First-principles data

HSE06 hybrid DFT gives a Ta5W4(110) slab in I4/mmm, #139 (d_slab = 20.5 Å) a density of states within about 0.2 eV of the Fermi level of 0.649 states/eV per atom. HISS predicts that a Zr2Ti3N5(010) slab in Immm, #71 (d_slab = 8.8 Å) has a density of states within about 0.2 eV of the Fermi level of 0.449 states/eV per atom. HSE06 hybrid DFT gives a V4CrMn3(110) slab in P4/mmm, #123 (d_slab = 10.1 Å) a density of states within about 0.2 eV of the Fermi level of 0.521 states/eV per atom. HSE06 hybrid DFT predicts that a Heusler alloy TiRu2Ge(110) slab (d_slab = 4.3 Å) has a density of states within about 0.2 eV of the Fermi level of 0.394 states/eV per atom. LDA (VWN) gives a Nb3N2(10-11) slab in R-3c, #167 (d_slab = 8.7 Å) a density of states within about 0.2 eV of the Fermi level of 0.525 states/eV per atom. r2SCAN meta-GGA gives a (100) film of LaPtRhGe2 (film thickness ~8 Å, plane indexed on the ordered lattice) a density of states within about 0.2 eV of the Fermi level of 0.616 states/eV per atom. optPBE-vdW gives a (100) film of Ca2CuFeO3S (t ≈ 8 Å, outermost Fe atoms replaced with Co) (remark: doubtful) a density of states within about 0.2 eV of the Fermi level of 0.356 states/eV per atom. r2SCAN meta-GGA gives a RuRh4(10-11) slab in R-3m, #166 (d_slab = 9.2 Å) a density of states within about 0.2 eV of the Fermi level of 1.362 states/eV per atom. HSE06 hybrid DFT gives a Ti6Ni2N(100) slab in C2/m, #12 (d_slab = 15.1 Å) a density of states within about 0.2 eV of the Fermi level of 0.546 states/eV per atom. r2SCAN meta-GGA gives a La4Zn2O(001) slab in I4/mmm, #139 (d_slab = 7.3 Å) a density of states within about 0.2 eV of the Fermi level of 0.891 states/eV per atom. GGA-PBEsol predicts that a CaLaSi2(001) slab in Cmcm, #63 (d_slab = 13.1 Å) has a density of states within about 0.2 eV of the Fermi level of 0.482 states/eV per atom. HISS gives a TiNbGe(101) slab in P4/nmm, #129 (d_slab = 9.7 Å) a density of states within about 0.2 eV of the Fermi level of 0.661 states/eV per atom. vdW-DF-C09 predicts that a FeCoPdNi(110) slab in P4mm, #99 (d_slab = 7.2 Å) has a density of states within about 0.2 eV of the Fermi level of 1.008 states/eV per atom, a spin polarisation near the Fermi level of -70.82 % and a largest spin moment on one atom of 3.094 μB. HSE06 hybrid DFT predicts that a Mg2Y3Sc(101) slab in P4/mmm, #123 (d_slab = 13.9 Å) has a density of states within about 0.2 eV of the Fermi level of 1.022 states/eV per atom. HSE06 hybrid DFT predicts that a Pt7SnSb2(100) slab in I4/mmm, #139 (d_slab = 4.0 Å) has a density of states within about 0.2 eV of the Fermi level of 0.308 states/eV per atom. HSE06 hybrid DFT predicts that VPt4 in I4/m has a density of states within about 0.2 eV of the Fermi level of 0.809 states/eV per atom. GGA-PBEsol predicts that a HfPo(10-10) slab in P6_3/mmc, #194 (d_slab = 9.6 Å) has a density of states within about 0.2 eV of the Fermi level of 0.660 states/eV per atom. r2SCAN meta-GGA gives a NbVB(001) slab in I4/mmm, #139 (d_slab = 19.5 Å) a density of states within about 0.2 eV of the Fermi level of 0.642 states/eV per atom. HSE06 hybrid DFT gives a (110) film of NbRuRhAl (t ≈ 8 Å, outermost Al atoms replaced with Cu) a density of states within about 0.2 eV of the Fermi level of 0.466 states/eV per atom. DFT-LDA predicts that an Ir3Co4(11-20) slab in R-3m, #166 (d_slab = 6.6 Å) (remark: doubtful) has a density of states within about 0.2 eV of the Fermi level of 1.518 states/eV per atom and a spin polarisation near the Fermi level of -17.90 %. r2SCAN+D3(BJ) predicts that a hcp barium(0001) slab (d_slab = 7.1 Å) has a density of states within about 0.2 eV of the Fermi level of 2.065 states/eV per atom. HSE06 hybrid DFT predicts that a (110) film of YSc2Cu (about 8 Å thick (on the ordered crystal's own axes), with Li for the outermost Sc) has a density of states within about 0.2 eV of the Fermi level of 0.772 states/eV per atom. SCAN+rVV10 gives a sheet of Hf2NbTe2 in I4/mmm (2 layers) (remark: doubtful) a density of states within about 0.2 eV of the Fermi level of 0.526 states/eV per atom. r2SCAN+SOC predicts that the (10-10) surface of Mg3La3Pt2Pd in P-62m (6.6 Å film) has a density of states within about 0.2 eV of the Fermi level of 0.721 states/eV per atom.